Simulation summary

- clean m-ZrO2(-111), surface O atom (bonded to 2 Zr, and to Si of the adsorbate; 0.1 Å above the adsorbate-free surface's top heavy atom) beside reacted trisilylamine (split into SiH3 (on O) and H6NSi2 (on Zr)), coverage 0.75 × 10¹⁴ cm⁻²: r2SCAN ΔSCF on r2SCAN+rVV10 geometries (remark: its lab check passed, but had no case like this; other products may be lower) O 1s XPS peak position on a binding-energy scale zeroed at the adsorbate-free surface's vacuum level and calibrated with one measured line 536.29 eV, XPS chemical shift of O 1s from the substrate component 1.14 eV, O 1s CLS in the initial-state approximation, relative to the substrate peak 0.33 eV, O 1s final-state shift vs. the substrate line 0.81 eV
- bare MgO(100), surface O atom (bonded to 4 Mg, and to Zr of the adsorbate; 0.4 Å above the adsorbate-free surface's top heavy atom) beside intact adsorbed Zr(NEtMe)4, coverage 0.71 per nm²: r2SCAN ΔSCF on r2SCAN+rVV10 geometries (remark: its lab check passed, but had no case like this) O 1s XPS peak position on a binding-energy scale zeroed at the adsorbate-free surface's vacuum level and calibrated with one measured line 533.98 eV, XPS chemical shift of O 1s from the substrate component 0.11 eV, O 1s CLS in the initial-state approximation, relative to the substrate peak 0.76 eV, O 1s final-state shift vs. the substrate line -0.65 eV
- OH-terminated α-cristobalite SiO2(101) bearing 4.9 single Si–OH groups per square nanometer, O atom (in Cl2HOZr; bonded to H and Zr; donating an H bond to O) of the adsorbed product of the step O-ZrCl3* + H2O → O-ZrCl2(OH)* + HCl (earlier: ZrCl4 binds at O-H and loses Cl as HCl), coverage 0.61 × 10¹⁴ cm⁻²: r2SCAN ΔSCF on r2SCAN+rVV10 geometries (remark: its lab check passed, but had no case like this; the product may have lower forms) O 1s XPS peak position on a binding-energy scale zeroed at the adsorbate-free surface's vacuum level and calibrated with one measured line 536.93 eV, XPS chemical shift of O 1s from the substrate component -1.05 eV, O 1s CLS in the initial-state approximation, relative to the substrate peak -0.67 eV, O 1s final-state shift vs. the substrate line -0.38 eV
- amorphous Ta2O5 surface with OH at an areal density of 4.7 nm⁻², surface O atom (bonded to H and Ta; donating an H bond to O; 1.2 Å below the surface's top heavy atom; one of 3 alike): PBEsol ΔSCF on r2SCAN+rVV10 geometries (remark: its lab check passed, but had no case like this; one small patch, and a learned potential made the glass; the surface is metastable, as it has a lower form) O 1s BE (vs. E_vac, one-point calibration to experiment) 535.56 eV, XPS chemical shift of O 1s from the substrate component 0.22 eV